Computed values

Formula; Symmetry; Case; Theory; Remark; Result
Cs2InBr5; P4/mmm; -; PET-MAD-S 1.6 (machine-learned potential); -; "shear modulus (Hill average) 5.43 GPa; Young's modulus (Hill average) 14.10 GPa; elastic constant C11 22.00 GPa; elastic constant C12 1.98 GPa; elastic constant C13 5.70 GPa; elastic constant C33 40.82 GPa"
LiSc2NbN4; Fmm2; -; sX-LDA; -; theoretical band gap 1.32 eV
Co2Ge; P4/nmm; (001) surface plane, thickness t = 5.8 Å; DFT-HSE06; -; work function 4.73 eV
MnB2TiO6; R-3; neutral titanium on the manganese site, relative to the pure elements, supercell of 40 atoms; DFT-r2SCAN; doubtful: the run may have ended in a false, metastable or unconverged electronic or spin state; formation energy -1.30 eV
NdNi2P2; I4/mmm; (100) surface plane, thickness t = 3.9 Å; PBEsol+U+SOC; doubtful: it includes the strain energy of another functional's geometry; surface energy 1.60 J/m2
Nb5CrCN5; Pm; -; HISS; not the ground state; largest spin moment on one atom 3.041 μB
Zr6Ni2Si5Ge; P1; intermediate defect pair; mBEEF; -; density of states within about 0.4 eV of the Fermi level 0.466 states/eV per atom
Zr3Ag5; P4/mmm; (110) surface plane, thickness t = 11.8 Å; DFT-r2SCAN; -; surface energy 1.33 J/m2
Li2MgZrS4; P2/m; -; TASK; -; electron effective mass 0.51 m_e
Mg2C3; C2/m; (100) surface plane, thickness t = 9.3 Å; DFT-PBEsol; -; surface energy 1.78 J/m2
MgZr3Ir2NiGa2; Amm2; -; SevenNet-0 (machine-learned potential); -; formation energy -0.68 eV/atom
TaSe2; -; niobium substituting for tantalum in a sheet, substitution level 1/12; HSEsol; doubtful: a reported test of magnetic order or of stability may not show what is said of it; theoretical gap between filled and empty levels 0.088 eV
Zr2TiGeO8; I-4; neutral Zr interstitial, 24-atom cell; DFT-HSE06; doubtful: two programs disagree under PBEsol; "theoretical widest gap near the Fermi level 2.704 eV; largest spin moment on one atom 0.765 μB"
Ti6RhCu; I4/mmm; -; DFT-HSE06; doubtful: it includes the strain energy of another functional's geometry; formation energy -0.26 eV/atom
Ba2Pt3PdZn4; P-4m2; -; DFT-PBEsol; -; density of states within about 0.4 eV of the Fermi level 0.343 states/eV per atom
Zr2Pt3Si4; Cmce; -; r2SCAN+SOC; -; density of states within about 0.4 eV of the Fermi level 0.326 states/eV per atom
CdCN2; R-3m; Ru substituting for Cd, 1 in 8; DFT-PBEsol; -; substitution energy 1.81 eV
δ-Al3Ni2; P-3m1; copper substituting for nickel, substitution level 1/18; mBEEF; doubtful: it includes the strain energy of another functional's geometry; substitution energy 0.86 eV
Mg2Al2Se3Te2; P-3m1; isolated sheet, number of layers: 1; PBEsol+D3(BJ); -; formation energy -0.77 eV/atom
Y6P3TeSe2; P-1; arsenic substituting for phosphorus (site 2 of 2), substitution level 1/9; DFT-HSE06; -; density of states within about 0.4 eV of the Fermi level 0.278 states/eV per atom
KNbO3; P4mm; -; DFT-PBEsol; -; "theoretical widest gap near the Fermi level 1.565 eV; theoretical gap between filled and empty levels 1.565 eV"
TiRh2Al3; -; (110)-cut slab, slab thickness of about 8 Å, indexed in the ordered cell, Al atoms nearest the surface replaced with Co; DFT-r2SCAN; doubtful; magnetic moment 0.50 μB/atom
Mg3BePo4; P-43m; -; DFT-r2SCAN; -; electron effective mass 0.11 m_e
SrLaCoH6; F-43m; neutral lanthanum self-interstitial, simulation box of 36 atoms; r2SCAN+SOC; -; "density of states within about 0.4 eV of the Fermi level 0.181 states/eV per atom; largest spin moment on one atom 1.456 μB; largest orbital moment on one atom, in size 0.047 μB"